Calculated properties

WC run on Ga4As3Sb (space group P-43m) finished: empirical Vickers hardness estimate = 5.476 GPa, longitudinal sound velocity vl (polycrystalline) = 4.574 km s⁻¹, speed of sound (shear waves, polycrystal) = 2.626 km s⁻¹, elastic Debye temperature θD = 298.3 K
PET-OMat-S (machine-learned potential) run on zinc-blende SiGe (space group F-43m) finished: empirical Vickers hardness estimate = 8.039 GPa, longitudinal sound velocity vl (polycrystalline) = 6.135 km s⁻¹, speed of sound (shear waves, polycrystal) = 3.739 km s⁻¹, elastic Debye temperature θD = 439.1 K
r2SCAN run on diamond cubic tin finished: empirical Vickers hardness estimate = 3.791 GPa, longitudinal sound velocity vl (polycrystalline) = 3.571 km s⁻¹, speed of sound (shear waves, polycrystal) = 2.122 km s⁻¹, elastic Debye temperature θD = 213.1 K; vs observed: Debye temperature = 210 K (gray); Sn (I41/amd): Vickers hardness = 0.05 GPa, longitudinal speed of sound = 3.32 km/s (298 K), transverse speed of sound = 1594 m/s (293 K)
MACE-MPA-0 (machine-learned potential) run on As3B4Sb (space group P-43m, cubic) finished: empirical Vickers hardness estimate = 10.08 GPa, longitudinal sound velocity vl (polycrystalline) = 6.775 km s⁻¹, speed of sound (shear waves, polycrystal) = 3.502 km s⁻¹, elastic Debye temperature θD = 474.8 K